Compound	System	Theory	Remark	Infrared intensity per cell, sum of the two in-plane polarizations [km/mol]
SiO2(101) (α-cristobalite, 4.9 single silanols/nm²)	band of the O-H stretch of weakly hydrogen-bonded OH bonded to Si (the higher in wavenumber of 2 such; 2 modes per cell) at the reacting site before the step O-H* + GaMe3 → O-GaMe2* + CH4, 1.6 nm² per periodic cell	GGA-PBEsol	not checked against measurements; rough, from few k-points	790